First-principles data

When Cd substituting for Al in chalcopyrite AgAlS2 [I-42d] (1 in 8) is calculated with PBE, the calculated widest gap near the Fermi level is 1.708 eV and the calculated gap between filled and empty levels is 0.000 eV. In the lab, undoped AgAlS2 (chalcopyrite, I-42d) shows a band gap of 3.13 eV.
We ran HSE06@PBE on Mg$_{2}$CdZnO$_{4}$(11$\bar{2}$0) [#156] (5.1 Å slab) and found that its calculated smallest direct gap is 3.107 eV.
We ran PBEsol on V$_{Si}^{0}$ (site 2 of 5) in SnSi$_{7}$ [#35] (supercell size: 24 atoms) and found that its mean outward shift of the defect site's first shell of neighbours is -0.422 Å and its largest shift of a host atom is 1.975 Å.
When Ti$_{3}$Nb$_{3}$Al$_{2}$C$_{4}$ [#156] is calculated with MACE-MPA-0 (machine-learned potential), the elastic constant C44 is 119.0 GPa and the Poisson's ratio (Hill average) is 0.245.
When In substituting for Ag in hcp Ag [P63/mmc] (2.78% In) is calculated with LDA, the density of states within about 0.4 eV of the Fermi level is 0.310 states/eV per atom.
We ran SevenNet-l3i5 (machine-learned potential) on Ta$_{2}$Nb$_{4}$C$_{3}$ [#164] and found that its bulk modulus is 214 GPa.
We ran PBE on Hf$_{2}$TiN$_{3}$(001) [#71] (9.4 Å slab) and found that its density of states within about 0.2 eV of the Fermi level is 0.545 states/eV per atom.
When N$_{C}$ (next to 6 Ti) in NbTi$_{3}$C$_{4}$ [#166] (1/16 substitution) is calculated with PBE, the lattice constant a is 3.091 Å, the lattice constant c is 30.22 Å, the mean distance from the doped site to its 6 nearest neighbours is 2.176 Å and the change in volume per atom is -0.355 %.
We ran PBE on B2 NiAl(110) (12.3 Å slab) and found that its surface energy is 1.56 J/m².
When a neutral Cu interstitial in InGa2Al3As6 [Pm] (24-atom cell, from the pure elements) is calculated with PBEsol (remark: doubtful), the formation energy is 1.60 eV.
We ran r2SCAN+D4 on the (110) surface of B2 KCl [Pm-3m] (13.2 Å film) (remark: doubtful: it includes the strain energy of another functional's geometry) and found that its surface energy is 0.28 J/m². When KCl (Fm-3m) is measured, the mean surface energy is 0.11 J/m² (298 K).
When a free-standing 2D crystal of PdTa$_{2}$S$_{3}$Se$_{3}$ is calculated with r²SCAN (remark: doubtful: it includes the strain energy of another functional's geometry), the formation energy is -0.87 eV per atom.
When Ge$_{Al}$ (5-fold site) in SrAl$_{4}$ [#139] (12.5% Ge substitution) is calculated with PBEsol, the density of states within about 0.4 eV of the Fermi level is 0.358 states/eV per atom.
We ran HSE06 on the (010) surface of CdV2O6 [C2/m] (5.4 Å film) and found that its electron affinity is 4.50 eV.
When V$_{Pb}^{0}$ (next to 3 Br and 3 I) in Pb$_{2}$BrI$_{3}$ [#156] (supercell size: 24 atoms) is calculated with PBE+D3(BJ), the mean outward shift of the defect site's first shell of neighbours is -0.011 Å and the largest shift of a host atom is 0.225 Å.
When V$_{Zr}^{0}$ in ZrTiO$_{4}$ [#119] (+1.6% biaxial (001) strain, 30-atom supercell, elemental reference states) is calculated with RPBE (remark: doubtful: it includes the strain energy of another functional's geometry), the formation energy is 14.94 eV.